Calculated properties

At the r²SCAN level, an O atom (bonded to 2 Ga and 2 Zn at 1.87 to 2.16 Å) in InGaZnO4 (amorphous, quench rate = 270 K/ps) (quenched sample no. 5, free of defects) (remark: such values missed their lab check; a learned potential made the glass) shows a nuclear quadrupole coupling constant C_Q of ¹⁷O of -2.52 MHz and a quadrupolar asymmetry parameter η_Q of 0.44.
According to r2SCAN+rVV10, zinc-blende-type GaN alloyed with Mg and Zr at cation fractions of 25% and 25%, respectively (fully relaxed Ga24Mg12Zr12N48 supercell, one special quasi-random structure) has an average Bader charge of Ga of 1.61 e, an average Bader charge of Zr of 2.26 e, an average Bader charge of Mg of 1.69 e and an average Bader charge of N of -1.79 e.
According to r²SCAN, a free-standing [100] NW (diameter 0.46 nm) of Mo2N (I41/amd) (6-atom Mo4N2 repeat unit) (remark: this method missed its lab check on elements' work functions; magnetic here, unlike the bulk, perhaps spuriously) has a WF of 3.44 eV.
At the RPBE//rev-vdW-DF2 level, the reaction SiCl4* → SiCl3* + Cl* on Ir(111) (remark: the saddle is mainly another motion than the bond's breaking; the reactant is unbound in this method, so this means little) shows a reaction barrier measured from the adsorbed reactant of 1.06 eV.